DFT results

LDA predicts that ScC3O6H3 (R3m, no. 160) has a computed minimum direct band gap of 3.460 eV.

HISS predicts that ordered InP0.75Sb0.25 (I-42m, no. 121) has a computed minimum direct band gap of 1.211 eV.

HSE06 gives MgSeO4 (I-4, no. 82) a computed minimum direct band gap of 6.271 eV.

HSE06 gives InScZnO4 (R3m) a computed minimum direct band gap of 3.446 eV.